[transition-state theory on HSE06-D3(BJ)//r2SCAN+rVV10] α-cristobalite SiO2(101) terminated by 4.9 non-geminal single silanol groups per nm², reaction Cr(CO)6 → Cr(CO)5* + CO (neutral ligand's displacement), 1.63 nm² slab cell (remark: not checked against measurements): log10 of the rate constant in s⁻¹ from the adsorbed state at 300 °C = -0.3, log10 of the rate constant in s⁻¹ from the adsorbed state at 400 °C = 1.8
[transition-state theory on rev-vdW-DF2//r2SCAN+rVV10] β-Si3N4(0001) with 6.0 OH and 6.0 NH per nm², etch step (*N)2SiF2 + HF(g) + NH3(g) → (*N)SiF3 + *NH + NH3(g) (HF breaking the Si-N back bond, with NH3 as the proton's relay; once the site has reacted with 1 HF; the site also has a dative bond to *NH2), 1.50 nm² cell (remark: r2SCAN+rVV10 missed its lab check on barriers; a higher saddle may lie on the way; a lower path may exist; a proton is already shared or passed in the adsorbed state; the saddle covers only a later part of the step; the surface is metastable, as it has a lower form): log10 of the rate constant in s⁻¹ for reaction from the adsorbed state at 25 °C = -17.2